| Crystal | System | Functional | Remark | Result |
|---|---|---|---|---|
| Ge–O bond cleavage in Ge(OH)2F-OGe(OH)3 (a cluster model of GeO2) by HF in aqueous solution | extra explicit waters: 3, etchant: 1 M, mechanism: associative | PBE0-D3(BJ)/SMD//B3LYP-D4 | this method missed its lab check | ΔG of adduct intermediate IM4 with respect to the separate reactants at 25 °C 22.1 kJ mol⁻¹; ΔG for forming the fifth intermediate, an adduct, from the separate reactants at 25 °C 24.0 kJ mol⁻¹; G_rel of the 6th TS (Ge–O bond scission, T = 25 °C, zero at separated reactants) 25.0 kJ mol⁻¹; relative Gibbs energy of the post-reaction complex (25 °C, separated reactants as zero) 3.0 kJ mol⁻¹ |
| an adlayer of CO on Si-terminated IrSi(011) (axes b < a < c) | 1.57 nm² cell | rev-vdW-DF2 | not checked against measurements; lies above a mixture of thinner and denser layers in rev-vdW-DF2 | average chemisorption or physisorption energy per adsorbate at 6.4 per nm², negative if bound -1.28 eV; average chemisorption or physisorption energy per adsorbate at 7.6 per nm², negative if bound -1.18 eV |
| SiO2 (amorphous, dried, strained and exposed Si, free OH: 1.4/nm²) | Zr atom (bonded to 4 Cl, and to O of the surface) of intact adsorbed ZrCl4, surface coverage 0.69 nm⁻² | r2SCAN+rVV10 | one small patch, and a learned potential made the glass; the surface is metastable, as it has a lower form; at best metastable, as a reacted form is lower | shortest Zr–Cl bond length 2.34 angstrom; longest Zr-Cl bond distance 2.39 angstrom; Zr–O bond length to the surface 2.35 angstrom; height relative to the topmost heavy atom of the surface before adsorption 0.6 angstrom |
| gaseous CrBr | name: chromium monobromide | ωB97X-D3(BJ) | - | Hirshfeld charge on Cr 0.37 e; Hirshfeld charge on Br -0.37 e; Hirshfeld spin density on Cr 4.92; Hirshfeld spin density on Br 0.08 |